DFT results

Compound & Space group & Case & Method & Remark & Result \\
\hline
In$_2$AuPd(110) & #123 & 9.4 Å film & r²SCAN+SOC & - & density of states within about 0.2 eV of the Fermi level 0.368 states/eV per atom \\
FePt2Ni & I-4m2 & (100) surface, 9.3 Å film & r²SCAN+rVV10 & - & density of states within about 0.2 eV of the Fermi level 0.793 states/eV per atom; spin polarisation near the Fermi level -53.88 %; largest spin moment on one atom 3.457 μB \\
TiCu3Al2 & P63/mmc & (10-10) surface, 10.6 Å film & r2SCAN & - & density of states within about 0.2 eV of the Fermi level 0.571 states/eV per atom \\
Ru2PtGa3 & Cmmm & (100) surface, 8.4 Å film & PBEsol & - & density of states within about 0.2 eV of the Fermi level 0.645 states/eV per atom \\
RuSrGe$_3$(100) & #107 & 11.1 Å film & r2SCAN & - & density of states within about 0.2 eV of the Fermi level 0.538 states/eV per atom \\
Hf3Pd2In3 & P-62m & (10-10) surface, 19.3 Å film & r2SCAN & - & density of states within about 0.2 eV of the Fermi level 0.615 states/eV per atom \\
Mn$_3$Zr$_3$Ge$_2$Si(10$\bar{1}$0) & #189 & 5.7 Å film & HSEsol & - & density of states within about 0.2 eV of the Fermi level 0.537 states/eV per atom; spin polarisation near the Fermi level -30.35 %; largest spin moment on one atom 3.793 μB \\
ScAsTe(100) & #129 & 3.9 Å film & PBEsol & - & density of states within about 0.2 eV of the Fermi level 0.181 states/eV per atom \\
Ga$_3$AuSc$_4$(110) & #123 & 4.7 Å film & HSE06 & - & density of states within about 0.2 eV of the Fermi level 0.798 states/eV per atom \\
MnAsS$_4$ & #12 & two-dimensional crystal, 1 layer & r²SCAN+rVV10 & - & density of states within about 0.2 eV of the Fermi level 0.166 states/eV per atom; spin polarisation near the Fermi level 0.54 %; largest spin moment on one atom 2.789 μB \\
GaSc$_3$O(110) & #63 & 9.5 Å film & HISS & - & density of states within about 0.2 eV of the Fermi level 0.451 states/eV per atom \\
CoNi4Si10 & I4/m & (101) surface, 9.1 Å film & vdW-DF-C09 & - & density of states within about 0.2 eV of the Fermi level 0.366 states/eV per atom \\
alpha-Nb$_2$C(010) & #62 & 6.1 Å film & r²SCAN+SOC & - & density of states within about 0.2 eV of the Fermi level 0.735 states/eV per atom \\
Ni$_2$ZrSi & #194 & - & HSE06 & - & density of states within about 0.2 eV of the Fermi level 0.548 states/eV per atom \\
W$_3$VCN$_3$(11$\bar{2}$0) & #156 & 7.1 Å film & mBEEF & - & density of states within about 0.2 eV of the Fermi level 0.426 states/eV per atom \\
SnFe$_3$(111) & #221 & 6.5 Å film & TM & - & density of states within about 0.2 eV of the Fermi level 0.583 states/eV per atom; spin polarisation near the Fermi level -27.28 %; largest spin moment on one atom 2.378 μB \\
NbMoN & P4/nmm & (100) surface, 12.3 Å film & r²SCAN+SOC & - & density of states within about 0.2 eV of the Fermi level 0.473 states/eV per atom \\
Hf$_3$SiN(110) & #63 & 12.9 Å film & PBEsol & - & density of states within about 0.2 eV of the Fermi level 0.637 states/eV per atom \\
MnNi4Ge & - & (100) film, about 11 Å thick (on the ordered crystal's own axes), with Pd for the outermost Ni & r2SCAN & - & density of states within about 0.2 eV of the Fermi level 0.567 states/eV per atom; spin polarisation near the Fermi level -28.94 %; largest spin moment on one atom 3.784 μB \\
Al$_2$Pt$_5$Y(100) & #139 & 4.1 Å film & r²SCAN+SOC & doubtful & density of states within about 0.2 eV of the Fermi level 0.483 states/eV per atom \\
TaMo & C2/m & - & MS0 & - & density of states within about 0.2 eV of the Fermi level 0.632 states/eV per atom \\
ScGeO(100) & #129 & 5.5 Å film & HSE06 & doubtful & density of states within about 0.2 eV of the Fermi level 0.166 states/eV per atom \\
GaRu$_4$Y$_5$(101) & #123 & 13.3 Å film & HSE06 & doubtful & density of states within about 0.2 eV of the Fermi level 0.432 states/eV per atom \\
Zn$_2$Pt$_2$Ti & #12 & - & r²SCAN+SOC & - & density of states within about 0.2 eV of the Fermi level 0.488 states/eV per atom \\
TiIrZn2 & P21/m & (100) surface, 9.9 Å film & rVV10 & - & density of states within about 0.2 eV of the Fermi level 0.647 states/eV per atom \\
SnAg$_5$Mg$_4$(110) & #123 & 4.8 Å film & PBEsol & - & density of states within about 0.2 eV of the Fermi level 0.395 states/eV per atom \\
Hf6Zn7 & R-3m & (10-11) surface, 13.3 Å film & r²SCAN+rVV10 & - & density of states within about 0.2 eV of the Fermi level 0.921 states/eV per atom \\
Ir$_3$Mn(111) & #221 & 8.7 Å film & r²SCAN+rVV10 & - & density of states within about 0.2 eV of the Fermi level 1.183 states/eV per atom; spin polarisation near the Fermi level 25.87 %; largest spin moment on one atom 3.997 μB \\
Pt$_2$CoGe$_4$(110) & #12 & 9.5 Å film & LDA & - & density of states within about 0.2 eV of the Fermi level 0.421 states/eV per atom \\
Ti2AlN & P63/mmc & (10-10) surface, 12.8 Å film & HSE06 & - & density of states within about 0.2 eV of the Fermi level 0.491 states/eV per atom \\
AlPtCa(010) & #57 & 11.3 Å film & r²SCAN+SOC & doubtful & density of states within about 0.2 eV of the Fermi level 0.444 states/eV per atom \\
ordered Ta$_{0.1}$Nb$_{0.9}$(110) & #123 & 4.6 Å film & PBEsol & - & density of states within about 0.2 eV of the Fermi level 1.153 states/eV per atom \\